Calculated properties

Formula & System & Functional & Remark & Φ$_{coated}$ − Φ$_{uncoated}$ [eV] \\
\hline
clean Cu(100) single-crystal surface & ordered monolayer of the phosphonic acid C6H7O3P (R-PO(OH)2 → RPO3* + H2, R = phenyl), surface density 3.94 molecules per nm², 2 in each cell & optB88-vdW on rev-vdW-DF2 geometries & this kind of calculation missed its lab check; such changes were mostly too negative; noisy by about 0.05 eV & -0.18 \\